crystal	symmetry	system	functional	remark	ionization energy (IE) calculated with a semilocal XC functional [eV]	electron affinity χ from a semilocal functional [eV]
(001)-oriented monoclinic Ag3InF6 surface	P2_1/c	-	r²SCAN+rVV10	about 0.5 eV less on a face of like energy	6.76	5.55
(0001)-oriented rhombohedral Cd3(OH)2Cl4 surface	R-3m	-	r²SCAN+rVV10	-	8.42	7.28
Na2GeSeS2	Cmc21	(100) surface, against: water	r2SCAN	-	5.12	2.50
TlGeAsO6	P312	(11-22) surface, atoms: as cut	r²SCAN+rVV10	-	8.40	7.01
BiTiSbO6	P312	(0001) surface, against: CdTe	r²SCAN+rVV10	-	5.20	3.05
AgBe6Au11O24	C2/m	(201) surface	r²SCAN+rVV10	-	8.08	6.92
(100)-oriented orthorhombic Zn9O8(OH)F surface	Pnma	-	r²SCAN+rVV10	-	8.13	6.78
LiMgCd2InS5	Pm	(001) surface	r²SCAN+rVV10	-	6.77	4.98
(010)-oriented monoclinic CaGdGaHfO6 surface	Pc	against: GaN	r2SCAN	-	6.91	2.09
(11-20)-oriented rhombohedral BaBON surface	R-3c	-	r2SCAN	the crystal distorts in a learned potential	1.77	-1.40
(110)-oriented orthorhombic Cu3VTe2Se2 surface	Cmm2	against: TiO2	r²SCAN+rVV10	-	4.33	3.65
(001)-oriented tetragonal Ba2PtSi2O7 surface	P-42_1m	-	r²SCAN+rVV10	the crystal distorts in a learned potential	2.63	0.53
(010)-oriented orthorhombic Mg3CdTe4 surface	Pmn2_1	against: water	r²SCAN+rVV10	about 0.4 eV less on a face of like energy	6.06	3.32
(121)-oriented orthorhombic K4OS surface	Pnna	-	r2SCAN	-	2.29	0.74
RbLiO	Cmce	(100) surface	r2SCAN	-	1.60	-1.47
(100)-oriented orthorhombic Al2AsP surface	Pna2_1	against: water	r²SCAN+rVV10	-	5.72	3.56
(10-10)-oriented hexagonal Rb3Rh2I9 surface	P6_3/mmc	against: TiO2	r²SCAN+rVV10	about 0.3 eV more on a face of like energy	5.37	4.35
(01-12)-oriented rhombohedral ZnPdF6 surface	R-3	-	r²SCAN+rVV10	-	9.67	7.47
(-211)-oriented triclinic BaLa6O4(PO4)4 surface	P-1	against: InP	r2SCAN	-	6.72	1.42
K7BaSbTe3	Immm	(101) surface	r²SCAN+rVV10	-	2.53	1.26
(001)-oriented tetragonal Mg3WO6 surface	I4/mmm	-	r²SCAN+rVV10	-	8.27	7.75
(01-12)-oriented rhombohedral YPaO4 surface	R-3m	-	r2SCAN	-	6.80	3.19
(100)-oriented monoclinic NdTbGaAlO6 surface	P2_1	against: GaN	r2SCAN	a learned potential puts a cut that couldn't be used 0.15 J/m² lower; 4f levels left out	6.56	0.73
(110)-oriented tetragonal CdAu2O4 surface	I4_1/a	-	r²SCAN+rVV10	a learned potential puts a cut that couldn't be used 0.17 J/m² lower	6.34	4.61